Calculated properties

Crystal  Space group  Case  Method  Remark  Result
niobium trialuminide  #139  fluorine in an interstitial position (F_i), in equilibrium with HF and H2 at 1 bar each, compound phases excluded  RPBE on rescaled r2SCAN geometries  not checked against measurements  base-10 logarithm of the solid solubility of fluorine at 100 °C in atoms per matrix atom -37.3; base-10 logarithm of the solid solubility of fluorine at 400 °C in atoms per matrix atom -22.6; base-10 logarithm of the solid solubility of fluorine at 800 °C in atoms per matrix atom -15.7
ruthenium aluminide  #221  fluorine in an interstitial position (F_i), in equilibrium with HF and H2 at 1 bar each, compound phases excluded  r²SCAN  not checked against measurements  base-10 logarithm of the solid solubility of fluorine at 100 °C in atoms per matrix atom -53.2; base-10 logarithm of the solid solubility of fluorine at 400 °C in atoms per matrix atom -31.2; base-10 logarithm of the solid solubility of fluorine at 800 °C in atoms per matrix atom -20.9
TiAlN2  #141  fluorine in an interstitial position (F_i), F_N plus the kicked-out N atom, p_HF = p_H2 = 1 bar, competing compounds not considered  r²SCAN  not checked against measurements  base-10 logarithm of the solid solubility of fluorine at 100 °C in atoms per matrix atom -67.4; base-10 logarithm of the solid solubility of fluorine at 400 °C in atoms per matrix atom -39.5; base-10 logarithm of the solid solubility of fluorine at 800 °C in atoms per matrix atom -26.4
TaN  P-6m2  interstitial F, under 1 bar each of HF and H2, if no compound forms  PBEsol on rescaled r2SCAN geometries  not checked against measurements  base-10 logarithm of the solid solubility of fluorine at 100 °C in atoms per matrix atom -60.2; base-10 logarithm of the solid solubility of fluorine at 400 °C in atoms per matrix atom -35.9; base-10 logarithm of the solid solubility of fluorine at 800 °C in atoms per matrix atom -24.5
ScAl  Pm-3m  interstitial F, under 1 bar each of HF and H2, if no compound forms  r²SCAN  not checked against measurements; beyond the dilute limit, so only a formal value  base-10 logarithm of the solid solubility of fluorine at 100 °C in atoms per matrix atom 1.1; base-10 logarithm of the solid solubility of fluorine at 400 °C in atoms per matrix atom -1.1
trinickel aluminide  #221  fluorine in an interstitial position (F_i), in equilibrium with F2 at 1 bar, compound phases excluded  PBEsol on rescaled r2SCAN geometries  not checked against measurements; run without spin, though r2SCAN would give the crystal moments  base-10 logarithm of the solid solubility of fluorine at 100 °C in atoms per matrix atom -18.9; base-10 logarithm of the solid solubility of fluorine at 400 °C in atoms per matrix atom -12.4; base-10 logarithm of the solid solubility of fluorine at 800 °C in atoms per matrix atom -9.3
copper  #225  F bound to a monovacancy, equilibrium vacancies, 1 bar HF + 1 bar H2, compound formation excluded  RPBE on rescaled r2SCAN geometries  not checked against measurements; it has a very soft mode at the vacancy, so its vibrations are rough  base-10 logarithm of the solid solubility of fluorine at 100 °C in atoms per matrix atom -31.2; base-10 logarithm of the solid solubility of fluorine at 400 °C in atoms per matrix atom -18.2; base-10 logarithm of the solid solubility of fluorine at 800 °C in atoms per matrix atom -12.1
platinum  #225  F bound to a monovacancy, vacancies in thermal equilibrium, F2 partial pressure of 1 bar, neglecting compound formation  RPBE on rescaled r2SCAN geometries  not checked against measurements; run without spin, though r2SCAN would give the crystal moments  base-10 logarithm of the solid solubility of fluorine at 100 °C in atoms per matrix atom -12.5; base-10 logarithm of the solid solubility of fluorine at 400 °C in atoms per matrix atom -8.4; base-10 logarithm of the solid solubility of fluorine at 800 °C in atoms per matrix atom -6.4
tungsten  #223  fluorine in an interstitial position (F_i), in equilibrium with F2 at 1 bar, compound phases excluded  PBEsol on rescaled r2SCAN geometries  not checked against measurements  base-10 logarithm of the solid solubility of fluorine at 100 °C in atoms per matrix atom -32.5; base-10 logarithm of the solid solubility of fluorine at 400 °C in atoms per matrix atom -20.0; base-10 logarithm of the solid solubility of fluorine at 800 °C in atoms per matrix atom -14.1
platinum dialuminide  #225  fluorine in an interstitial position (F_i), in equilibrium with HF and H2 at 1 bar each, compound phases excluded  r2SCAN+rVV10 on rescaled r2SCAN geometries  not checked against measurements; a lower, broken-up form of the interstitial isn't counted  base-10 logarithm of the solid solubility of fluorine at 100 °C in atoms per matrix atom -16.1; base-10 logarithm of the solid solubility of fluorine at 400 °C in atoms per matrix atom -10.5; base-10 logarithm of the solid solubility of fluorine at 800 °C in atoms per matrix atom -7.8
scandium trialuminide  #221  fluorine in an interstitial position (F_i), in equilibrium with HF and H2 at 1 bar each, compound phases excluded  r2SCAN+rVV10 on rescaled r2SCAN geometries  not checked against measurements  base-10 logarithm of the solid solubility of fluorine at 100 °C in atoms per matrix atom -12.2; base-10 logarithm of the solid solubility of fluorine at 400 °C in atoms per matrix atom -8.5; base-10 logarithm of the solid solubility of fluorine at 800 °C in atoms per matrix atom -6.6
silver  #225  fluorine in an interstitial position (F_i), in equilibrium with F2 at 1 bar, compound phases excluded  PBEsol on rescaled r2SCAN geometries  not checked against measurements; beyond the dilute limit, so only a formal value  base-10 logarithm of the solid solubility of fluorine at 100 °C in atoms per matrix atom 4.0; base-10 logarithm of the solid solubility of fluorine at 400 °C in atoms per matrix atom 0.4; base-10 logarithm of the solid solubility of fluorine at 800 °C in atoms per matrix atom -1.2
Mo3Al  Pm-3n  interstitial F, under 1 bar each of HF and H2, if no compound forms  r2SCAN+rVV10 on rescaled r2SCAN geometries  not checked against measurements  base-10 logarithm of the solid solubility of fluorine at 100 °C in atoms per matrix atom -55.8; base-10 logarithm of the solid solubility of fluorine at 400 °C in atoms per matrix atom -32.9; base-10 logarithm of the solid solubility of fluorine at 800 °C in atoms per matrix atom -22.1
cobalt aluminide  #221  fluorine in an interstitial position (F_i), in equilibrium with HF and H2 at 1 bar each, compound phases excluded  r2SCAN+rVV10 on rescaled r2SCAN geometries  not checked against measurements; run without spin, though r2SCAN would give the crystal moments  base-10 logarithm of the solid solubility of fluorine at 100 °C in atoms per matrix atom -60.1; base-10 logarithm of the solid solubility of fluorine at 400 °C in atoms per matrix atom -35.1; base-10 logarithm of the solid solubility of fluorine at 800 °C in atoms per matrix atom -23.4
RuSi  Pm-3m  interstitial F, under 1 bar each of HF and H2, if no compound forms  RPBE on rescaled r2SCAN geometries  not checked against measurements  base-10 logarithm of the solid solubility of fluorine at 100 °C in atoms per matrix atom -76.2; base-10 logarithm of the solid solubility of fluorine at 400 °C in atoms per matrix atom -44.2; base-10 logarithm of the solid solubility of fluorine at 800 °C in atoms per matrix atom -29.3
aluminum  #225  F bound to a monovacancy, vacancies in thermal equilibrium, F2 partial pressure of 1 bar, neglecting compound formation  PBEsol on rescaled r2SCAN geometries  not checked against measurements; beyond the dilute limit, so only a formal value  base-10 logarithm of the solid solubility of fluorine at 100 °C in atoms per matrix atom 28.1; base-10 logarithm of the solid solubility of fluorine at 400 °C in atoms per matrix atom 14.2; base-10 logarithm of the solid solubility of fluorine at 800 °C in atoms per matrix atom 7.8
tantalum disilicide  #180  fluorine in an interstitial position (F_i), in equilibrium with F2 at 1 bar, compound phases excluded  RPBE on rescaled r2SCAN geometries  not checked against measurements  base-10 logarithm of the solid solubility of fluorine at 100 °C in atoms per matrix atom -23.0; base-10 logarithm of the solid solubility of fluorine at 400 °C in atoms per matrix atom -14.7; base-10 logarithm of the solid solubility of fluorine at 800 °C in atoms per matrix atom -10.7
cobalt monosilicide  #198  fluorine in an interstitial position (F_i), in equilibrium with F2 at 1 bar, compound phases excluded  r²SCAN  not checked against measurements  base-10 logarithm of the solid solubility of fluorine at 100 °C in atoms per matrix atom -43.4; base-10 logarithm of the solid solubility of fluorine at 400 °C in atoms per matrix atom -26.0; base-10 logarithm of the solid solubility of fluorine at 800 °C in atoms per matrix atom -17.8
tantalum  #229  fluorine in an interstitial position (F_i), in equilibrium with F2 at 1 bar, compound phases excluded  PBEsol on rescaled r2SCAN geometries  not checked against measurements; beyond the dilute limit, so only a formal value  base-10 logarithm of the solid solubility of fluorine at 100 °C in atoms per matrix atom 13.2; base-10 logarithm of the solid solubility of fluorine at 400 °C in atoms per matrix atom 5.8; base-10 logarithm of the solid solubility of fluorine at 800 °C in atoms per matrix atom 2.4
rhodium metal  #225  fluorine in an interstitial position (F_i), in equilibrium with HF and H2 at 1 bar each, compound phases excluded  RPBE on rescaled r2SCAN geometries  not checked against measurements  base-10 logarithm of the solid solubility of fluorine at 100 °C in atoms per matrix atom -78.6; base-10 logarithm of the solid solubility of fluorine at 400 °C in atoms per matrix atom -45.6; base-10 logarithm of the solid solubility of fluorine at 800 °C in atoms per matrix atom -30.3